Simulation summary

Within ωB97M-V/SMD//B3LYP-D4, the intermediate in the aqueous cleavage of the Si-N bond of SiH-NH at a corner of the cage Si4(NH)6, whose other corners bear H (a cluster model of silicon nitride) by OH⁻ (3 further explicit waters, etchant at 1 mol/L, associative path; at this point: adduct) is found to have a bond order (Wiberg) of the Si–N linkage to the departing fragment of 0.54, an IAO partial charge of the central Si of 1.45 e, an IAO partial charge of the leaving nitrogen atom of -1.15 e and a bond order (Wiberg) of the new Si–O linkage of 0.51.
Within r2SCAN molecular dynamics, the recoil ejection of F from the surface of OH/H-terminated Si(100)-(2×1) (one of each per dimer, all OH on the same side of the row) after replacement of 1.7 OH per nm² by F (6.878 eV primary knock-on atom F, 0.66 Å deeper than the outermost atom, 1 F–Si bond to the slab, directed along the normal toward vacuum, 1.18 nm² cell, 0 K, one simulation) is found to have a restoring force F acting on the recoiling F atom at 6.72 fs of 3.78 eV/Å, a restoring force F acting on the recoiling F atom at 14.71 fs of 2.87 eV/Å, a restoring force F acting on the recoiling F atom at 23.7 fs of 2.01 eV/Å, a restoring force F acting on the recoiling F atom at 34.2 fs of 1.12 eV/Å, a restoring force F acting on the recoiling F atom at 47.7 fs of 0.55 eV/Å and a restoring force F acting on the recoiling F atom at 62.7 fs of 0.21 eV/Å.
Within a mean-field microkinetic model on rev-vdW-DF2 (worse than guessing on published processes), thermal atomic layer deposition of Mo on Mo(110) using Mo(CH2CHCHCH2)3, O2 and CH3OH, pulsed in that order (doses: 10 Pa for 2 s then 100 Pa for 10 s then 100 Pa for 10 s, with 5 s purges) (remark: this model missed its lab check; the precursor already loosens a ligand as it lands; the model has no sink for the precursor's carbon, so any that stays limits growth; no sign that the precursor is stable; saturation is unsure, as dense layers rebuild the surface; rests on which adsorbates are assumed to crowd each other; the precursor may go on decomposing, so the real window may end far lower; the film may be impure) is found to have an upper temperature limit of the ALD window (scanned from 50 to 400 °C) of 400 °C.
delta-Ni2Si ((001) single crystal, in-plane transport perpendicular to [010], fully diffuse surface scattering (p = 0)) was studied in r2SCAN + a Boltzmann size-effect model (remark: not checked against measurements; its bulk resistivity comes from a calculation that missed its lab check), where its thin-film resistivity at 295 K and 5 nm thickness equals 25.6 micro-ohm cm, its thin-film resistivity at 295 K and 10 nm thickness equals 21.4 micro-ohm cm and its thin-film resistivity at 295 K and 20 nm thickness equals 19.2 micro-ohm cm.
a single Ag adatom at a triangular-microfacet step edge (B step) on the (111) face of Cu was studied in transition-state theory on RPBE with r2SCAN+rVV10's prefactor (remark: the same calculation in r2SCAN+rVV10 missed its lab check on barriers; the prefactor is assumed, and may be tenfold off), where its step-edge exchange rate per path for adatom descent at 25 °C equals 1.3e+06 s⁻¹, its step-edge exchange rate per path for adatom descent at 100 °C equals 2e+07 s⁻¹, its step-edge exchange rate per path for adatom descent at 250 °C equals 4.7e+08 s⁻¹ and its step-edge exchange rate per path for adatom descent at 400 °C equals 2.7e+09 s⁻¹.
Tetrakis(tert-butoxo)hafnium adsorbed on a full inhibitor layer of trimethoxy(propyl)silane (bound by Si(nPr)(OMe)3 + H* → SiC5H13O2* + CH4O; 2.5 per nm²), less one molecule per cell, on amorphous HfO2 surface with an OH density of 6.7 nm⁻² (1.19 nm² surface unit cell, gas-phase pressure of 10 Pa) was studied in transition-state theory on optB88-vdW//r2SCAN+rVV10 (remark: not checked against measurements; crowded by its periodic images; one patch of a glass that a learned potential made; with estimated vibrations), where its log10(θ) at adsorption-desorption equilibrium for the intact molecule, 250 °C, reactions ignored equals -2.6.
Within r2SCAN with HSE06 band edges, Hf on Al's site in ScAl7N8 (space group Cm) (an ordered alloy, on the 2a site with 4 N neighbours at a mean 1.91 Å, in the growth that favours it most, with chemical potentials relative to the elements of -3.52 eV for Hf and -2.23 eV for Al) (remark: the host itself is unstable; the chemical potentials are unsure; not checked against measurements) is found to have a formation energy at the VBM for charge state +1 of -1.34 eV, a formation energy at the VBM for charge state -1 of 8.40 eV, a formation energy at the VBM for charge state -2 of 14.24 eV and a formation energy ΔE_f with the Fermi level at the center of the bandgap of 1.33 eV.
a single F atom inserted into amorphous Ru50Ta50 (mean of the supercells, without zero-point correction) was studied in RPBE on rescaled r2SCAN geometries (remark: not checked against measurements; a saddle's energy may be too low, if the glass itself settled; for H in metallic glasses such barriers are mostly above the measured ones; a learned potential made the glass), where its permeation activation energy (per atom, referenced to gas-phase F2) equals 0.08 eV and its E_a for diffusion equals 1.61 eV.